| Compound | Symmetry | Theory | Energy of formation [eV/atom] |
|---|---|---|---|
| Ag2Au6Sb | Cmmm | r²SCAN | 0.05 |
| LiAgUBr6 | Pnn2 | r²SCAN+U | -1.38 |
| V3Ru2Pt3 | Immm | r²SCAN | -0.45 |
| BaCaVO(PO4)2 | P21/c | r²SCAN+U | -2.99 |
| Ir3In2S2 | R-3m | r²SCAN | -0.40 |
| Li2AgPaSe4 | P2/m | r²SCAN | -1.23 |
| Zr4CuAg | P4/mmm | r²SCAN | -0.11 |
| Sc2AlGe2 | C2/m | r²SCAN | -0.68 |
| InSnSb2 | R-3m | r²SCAN+rVV10 | -0.04 |
| Rb2HgMnBr6 | C2/m | r²SCAN+U+rVV10 | -1.34 |
| Sr3CoTaO7 | Fmm2 | r²SCAN+U | -2.88 |
| Cr2IrC | R3m | r²SCAN | -0.07 |
| Ra2Ca2Bi2O | I4/mmm | r²SCAN+rVV10 | -1.71 |
| Zr2Ti2GaC3 | P63/mmc | r²SCAN | -0.90 |
| LiTl3Th2Te6 | C2/m | r²SCAN+rVV10 | -1.01 |
| CsAg2Hg2F7 | I4/mmm | r²SCAN | -1.66 |
| Cs3NaPu2Br9 | P-3m1 | r²SCAN+U | -2.02 |
| MnPt6Cu5 | Cmmm | r²SCAN | -0.27 |
| CaY2Zn3 | P4/mmm | r²SCAN | -0.34 |
| Li2PaTi2S6 | C2/m | r²SCAN | -1.68 |
| TlSrSmBr6 | P-31c | r²SCAN+rVV10 | -1.94 |
| YRhAu2 | I-4m2 | r²SCAN | -0.66 |
| Sr7Ca | P-6m2 | r²SCAN | -0.03 |
| C6H13Cl3CoN2 | P21 | r²SCAN+rVV10 | -0.32 |